First-principles data

We ran r2SCAN on vanadium substituting for W in alpha-tungsten trioxide (P4/nmm, tetragonal) (1 in every 8 substituted) and found that its calculated max. energy gap near E_F is 1.346 eV and its calculated E_gap (HOMO-LUMO) is 0.000 eV. In the lab, undoped WO3 (phase not stated) shows a band gap of 2.8 eV (indirect, approximate).
We ran HSE06 on Sb substituting for Bi (Sb_Bi) in orthorhombic Cs₄Au₂AsBi (Amm2, orthorhombic) (1 in every 4 substituted) and found that its calculated max. energy gap near E_F is 1.498 eV and its calculated E_gap (HOMO-LUMO) is 1.498 eV.
When Ge substituting for Ga in In2GaP2Sb (Imm2) (1 in 5) is calculated with HSE06, the calculated max. energy gap near E_F is 0.832 eV and the calculated E_gap (HOMO-LUMO) is 0.000 eV.
We ran HSE06 on a neutral C-on-B antisite defect (C_B) in orthorhombic MgB₂C₂ (Pnnm, orthorhombic) (60 atoms/cell) and found that its calculated max. energy gap near E_F is 1.061 eV, its calculated E_gap (HOMO-LUMO) is 0.054 eV and its maximum local spin moment is 0.180 Bohr magnetons.